Simulation summary

At the optB88-vdW level, Cu2LiNaSe2 (P4mm, tetragonal) shows a single-crystal elastic constant C13 of 33.96 GPa, a single-crystal elastic constant C33 of 58.67 GPa, a single-crystal elastic constant C44 of 18.16 GPa and a Poisson's ratio ν_H in the Hill approximation of 0.315.
At the PBE level, In2GaAlSb4 (Pm) shows a volume per atom of 33 A^3/atom.
At the PET-OMAD-S+D3(BJ) (machine-learned potential) level, HfZrSi2Se2 (Imma) shows a formation energy from the elements of -1.2 eV atom⁻¹.
According to PBE, the (11-20) surface of GaAlO3 (R3c) (9.8 Å film) has an IP of 7.2 eV.
According to HSE06, a (0 1 0) slab of Al5As3PSb (Imm2, orthorhombic) (film 6.1 angstroms in thickness) has a calculated lowest direct bandgap of 0.881 eV.
According to r2SCAN, YCo5 (P6/mmm) (remark: doubtful: it includes the strain energy of another functional's geometry) has a formation energy from the elements of -0.1 eV atom⁻¹.
According to PBE+D3(BJ), a sheet of ClNZn2 (P3m1, trigonal) (layer count 1) has a mean nearest-neighbour (NN) spacing of 2.056 Å, an out-of-plane distance between the outermost atoms of 3.526 Å and a cell length a of 3.440 Å.
According to PBEsol, a (1 0 0) slab of MgNi2P (Pnma, orthorhombic) (film 12.8 angstroms in thickness) has a mean nearest-neighbour (NN) spacing of 2.305 Å, a z_max − z_min of the slab's atomic positions of 12.15 Å and a shortest interatomic distance d_min of 2.179 Å.
According to GFN1-xTB (tight binding), Ga substituting for Si (next to 3 C and 1 Si) in Ge3Si3C2 (R3m) (1 in 12) has a D(E) averaged from about 0.4 eV below to about 0.4 eV above E_F of 0.092 states/eV per atom.
At the PBE level, a (11-20) slab of AlGa2Sb3 (P3m1, trigonal) (film 8.8 angstroms in thickness) shows a calculated lowest direct bandgap of 0.976 eV.
At the r2SCAN level, a (1 0 0) slab of As2Ga5P2Sb (Imm2, orthorhombic) (film 8.0 angstroms in thickness) shows an IP of 4.9 eV.
At the LDA level, a sheet of alpha-GeSe (Pnma) (2 layers) (remark: doubtful) shows an energy of cleavage of 0.4 J m⁻².
At the PBEsol level, a neutral As-on-Ge antisite defect in As2BeGe (P3m1, trigonal) (36-atom simulation cell) shows a D(E) averaged from about 0.4 eV below to about 0.4 eV above E_F of 0.139 states/eV per atom.
At the HSE06@PBE level, a neutral Si-on-Ge antisite defect in GeSi3 (Cmcm, orthorhombic) (32-atom simulation cell) shows a calculated max. energy gap near E_F of 1.041 eV and a calculated E_LUMO − E_HOMO of 1.041 eV.
According to PET-OMat-S (machine-learned potential), C5W6 (C2/m, monoclinic) has a frequency of the lowest Γ-point optical mode (negative values denote imaginary frequencies) of 96.17 1/cm.
According to PBE, a (001) film of Ag2Au3 (slab thickness ca. 7 Å, Miller indices {110} in the underlying cubic lattice, Cd substitution at the outermost Ag positions) (remark: doubtful) has a work function φ of 3.8 eV.